diamond cubic Si (Fd-3m), substitutional Cd impurity, spin state with total moment 3 μB for defect charge +1 and 2 μB for defect charge 0 | DFT-r2SCAN (remark: the spin is unsure; one charge would lose its carrier to a band; such values missed their lab check) | E(q = +1, R_eq of q = 0) − E(q = +1, R_eq of q = +1): 0.04 eV | Huang–Rhys factor for lattice relaxation after the charge-state change 0 → +1, evaluated in charge state +1: 1.3 | effective mode energy in charge state +1, one-dimensional +1/0 configuration coordinate: 31 meV | E(q = 0, R_eq of q = +1) − E(q = 0, R_eq of q = 0): 0.04 eV | Huang–Rhys factor for lattice relaxation after the charge-state change +1 → 0, evaluated in charge state 0: 1.3 | effective mode energy in charge state 0, one-dimensional +1/0 configuration coordinate: 33 meV
α-Al2O3 (R-3c), W interstitial, spin state with total moment 1 μB for defect charge -1 and 0 μB for defect charge -2 | DFT-HSE06 (remark: one charge is never the lowest (negative U); such values missed their lab check) | E(q = -1, R_eq of q = -2) − E(q = -1, R_eq of q = -1): 1.09 eV | Huang–Rhys factor for lattice relaxation after the charge-state change -2 → -1, evaluated in charge state -1: 15 | effective mode energy in charge state -1, one-dimensional -1/-2 configuration coordinate: 60 meV | E(q = -2, R_eq of q = -1) − E(q = -2, R_eq of q = -2): 1.06 eV | Huang–Rhys factor for lattice relaxation after the charge-state change -1 → -2, evaluated in charge state -2: 15 | effective mode energy in charge state -2, one-dimensional -1/-2 configuration coordinate: 58 meV
hexagonal GaN, B–Li defect pair (B_Ga–Li_Ga), net spin moment: 1 μB for charge +1, 0 μB for charge 0, metastable defect configuration for charge 0 | DFT-HSE06 (remark: the same atoms are lower as another defect; such values missed their lab check) | E(q = +1, R_eq of q = 0) − E(q = +1, R_eq of q = +1): 1.22 eV | Huang–Rhys factor for lattice relaxation after the charge-state change 0 → +1, evaluated in charge state +1: 46 | effective mode energy in charge state +1, one-dimensional +1/0 configuration coordinate: 24 meV | E(q = 0, R_eq of q = +1) − E(q = 0, R_eq of q = 0): 1.13 eV | Huang–Rhys factor for lattice relaxation after the charge-state change +1 → 0, evaluated in charge state 0: 35 | effective mode energy in charge state 0, one-dimensional +1/0 configuration coordinate: 29 meV
bixbyite In2O3 (Ia-3), Zn on In's site next to a vacancy of In, on the In site with 6 O neighbours at a mean 2.18 Å and the In site with 6 O neighbours at a mean 2.19 Å, net spin 3 μB at charge +1 and 2 μB at charge 0 | HISS (remark: the same atoms are lower as another defect; the spin is unsure; such values missed their lab check) | E(q = +1, R_eq of q = 0) − E(q = +1, R_eq of q = +1): 1.18 eV | Huang–Rhys factor for lattice relaxation after the charge-state change 0 → +1, evaluated in charge state +1: 37 | effective mode energy in charge state +1, one-dimensional +1/0 configuration coordinate: 28 meV | E(q = 0, R_eq of q = +1) − E(q = 0, R_eq of q = 0): 1.26 eV | Huang–Rhys factor for lattice relaxation after the charge-state change +1 → 0, evaluated in charge state 0: 36 | effective mode energy in charge state 0, one-dimensional +1/0 configuration coordinate: 31 meV
monoclinic HfO2, vacancy–H defect pair (v_O–H_i), O site with 3 Hf ligands, mean bond length 2.08 Å, net spin moment 1 μB when the charge is 0 and 0 μB when it is -1, metastable geometry at charge -1 | DD-r2SCAN (remark: one charge is never the lowest (negative U); such values missed their lab check) | E(q = 0, R_eq of q = -1) − E(q = 0, R_eq of q = 0): 1.72 eV | E(q = -1, R_eq of q = 0) − E(q = -1, R_eq of q = -1): 1.00 eV
4H-SiC, As–P defect pair (As_Si–P_C), on the hexagonal site of C and the quasi-cubic site of Si, magnetic moment 0 μB at charge +2 and 1 μB at charge +1, metastable configuration at charge +2 | DFT-HSE06 (remark: the same atoms are lower as another defect; one charge is never the lowest (negative U); the pair isn't bound at some charges; such values missed their lab check) | E(q = +2, R_eq of q = +1) − E(q = +2, R_eq of q = +2): 0.73 eV | Huang–Rhys factor for lattice relaxation after the charge-state change +1 → +2, evaluated in charge state +2: 20 | effective mode energy in charge state +2, one-dimensional +2/+1 configuration coordinate: 34 meV | effective mode energy in charge state +1, one-dimensional +2/+1 configuration coordinate: 29 meV | PL band width W(0 K) for hole capture by the +1 state: 0.43 eV
rutile SnO2 (P42/mnm), C incorporated on the O sublattice, net spin moment: 1 μB for charge +5, 0 μB for charge +4, metastable defect configuration for charge +4 | DFT-r2SCAN (remark: it has rearranged away from the named sites; one charge is never the lowest (negative U); the same atoms are lower as another defect; an unsure charge correction; from an extrapolated curve; such values missed their lab check) | E(q = +4, R_eq of q = +5) − E(q = +4, R_eq of q = +4): 0.61 eV | Huang–Rhys factor for lattice relaxation after the charge-state change +5 → +4, evaluated in charge state +4: 24
BN (F-43m), N on B's site, net spin 0 μB at charge 0 and 1 μB at charge -1 | HISS (remark: a lower electronic state was found; such values missed their lab check) | E(q = 0, R_eq of q = -1) − E(q = 0, R_eq of q = 0): 2.41 eV | Huang–Rhys factor for lattice relaxation after the charge-state change -1 → 0, evaluated in charge state 0: 23 | effective mode energy in charge state 0, one-dimensional 0/-1 configuration coordinate: 102 meV | effective mode energy in charge state -1, one-dimensional 0/-1 configuration coordinate: 80 meV | PL band width W(0 K) for hole capture by the -1 state: 0.71 eV
α-quartz SiO2 (P3221), F on O's site next to S on O's site, net spin 1 μB at charge 0 and 0 μB at charge -1, in a metastable form at charge 0 | DFT-HSE06 (remark: it has rearranged away from the named sites; one charge is never the lowest (negative U); such values missed their lab check) | E(q = 0, R_eq of q = -1) − E(q = 0, R_eq of q = 0): 1.81 eV | E(q = -1, R_eq of q = 0) − E(q = -1, R_eq of q = -1): 3.31 eV
wurtzite AlN, Si–vacancy defect pair (Si_Al–v_Al), spin state with total moment 2 μB for defect charge 0 and 1 μB for defect charge -1 | HISS (remark: such values missed their lab check) | E(q = 0, R_eq of q = -1) − E(q = 0, R_eq of q = 0): 0.88 eV | Huang–Rhys factor for lattice relaxation after the charge-state change -1 → 0, evaluated in charge state 0: 13 | effective mode energy in charge state 0, one-dimensional 0/-1 configuration coordinate: 60 meV | E(q = -1, R_eq of q = 0) − E(q = -1, R_eq of q = -1): 0.91 eV | Huang–Rhys factor for lattice relaxation after the charge-state change 0 → -1, evaluated in charge state -1: 13 | effective mode energy in charge state -1, one-dimensional 0/-1 configuration coordinate: 64 meV
zircon (ZrSiO4), missing O atom, net spin moment: 1 μB for charge -1, 0 μB for charge -2, metastable defect configuration for charge -1 | DFT-HSE06 (remark: the spin is unsure; a lower electronic state was found; such values missed their lab check) | E(q = -1, R_eq of q = -2) − E(q = -1, R_eq of q = -1): 0.98 eV | Huang–Rhys factor for lattice relaxation after the charge-state change -2 → -1, evaluated in charge state -1: 28 | effective mode energy in charge state -1, one-dimensional -1/-2 configuration coordinate: 28 meV | E(q = -2, R_eq of q = -1) − E(q = -2, R_eq of q = -2): 0.93 eV | Huang–Rhys factor for lattice relaxation after the charge-state change -1 → -2, evaluated in charge state -2: 24 | effective mode energy in charge state -2, one-dimensional -1/-2 configuration coordinate: 31 meV
ZnTe (F-43m), Sn on Zn's site, net spin 1 μB at charge +1 and 0 μB at charge 0 | DFT-HSE06 (remark: such values missed their lab check) | E(q = +1, R_eq of q = 0) − E(q = +1, R_eq of q = +1): 0.26 eV | Huang–Rhys factor for lattice relaxation after the charge-state change 0 → +1, evaluated in charge state +1: 20 | effective mode energy in charge state +1, one-dimensional +1/0 configuration coordinate: 12 meV | E(q = 0, R_eq of q = +1) − E(q = 0, R_eq of q = 0): 0.28 eV | Huang–Rhys factor for lattice relaxation after the charge-state change +1 → 0, evaluated in charge state 0: 21 | effective mode energy in charge state 0, one-dimensional +1/0 configuration coordinate: 12 meV